First-principles data

Au2ZnSiS2Te2 [C2] by TM (remark: doubtful: the cell isn't fully relaxed) => formation energy -0.15 eV per atom
RuCuSn [P4/nmm] by r2SCAN meta-GGA => formation energy 0.19 eV per atom
Au2ZrP2 [P-3m1] by r2SCAN meta-GGA => formation energy -0.45 eV per atom
MgZr2Rh3 [P4/mmm] by optB88-vdW (remark: doubtful: it includes the strain energy of another functional's geometry) => formation energy -0.81 eV per atom